Calculated properties

reaction Mo(N(CH3)2)4* + H* → Mo(N(CH3)2)3* + HN(CH3)2* on Mo(110) by rev-vdW-DF2 (remark: this method puts whole depositions too far uphill) => reaction energy for separately adsorbed reactants and products -0.80 eV
CH3C adlayer on the Ru(10-15) surface, 1.35 nm² of surface per periodic cell by optB88-vdW//rev-vdW-DF2 => E_form per adsorbate (mean, 10.3 nm⁻², reference states CH4(g), H2(g)) 1.50 eV, E_form per adsorbate (mean, 11.1 nm⁻², reference states CH4(g), H2(g)) 1.66 eV, E_form per adsorbate (mean, 11.8 nm⁻², reference states CH4(g), H2(g)) 1.84 eV
amorphous Al2O3 film surface with an areal OH density of 7.2/nm², reaction O-H* + SiMe2(nBu)(NMe2) → O-SiMe2(nBu)* + HNMe2 (SiMe2(nBu)(NMe2) = butyl(dimethylamino)dimethylsilane), cell footprint 2.22 nm² by optB88-vdW//r2SCAN+rVV10 (remark: r2SCAN+rVV10 missed its lab check on barriers; a lower path may exist; one patch of a glass that a learned potential made; the slab has a lower form) => E_a from the adsorbed state 1.01 eV, ΔE_TS (vs. separated reactants) -0.59 eV
amorphous InGaZnO4 of low density (5.53 g/cm³), O atom (bonded to 2 Ga and 1 Zn; 3.87 Å from the defect) at an O vacancy (charge +2; the missing O was bonded to 1 Ga and 3 Zn; nearest metals Ga at 2.3 Å, Zn at 2.6 Å, Zn at 3.1 Å, Zn at 3.5 Å and Ga at 3.6 Å) by r²SCAN (remark: such values missed their lab check; a learned potential made the glass) => oxygen-17 quadrupolar coupling C_Q 5.76 MHz, EFG asymmetry parameter η 0.26